First-principles data

1. amorphous Si60H27C13 at 1.908 g/cm³: r2SCAN (remark: a learned potential made the glass) static dielectric constant 11.6
2. amorphous In0.39Si0.26Sn0.26Zn0.09O1.715: r2SCAN+rVV10 (remark: a learned potential made the glass) ρ 5.538 g/cc, Young's modulus 97.1 GPa, average cation coordination 5.18, average bond length 2.016 Å, formation energy per atom -2.08 eV atom⁻¹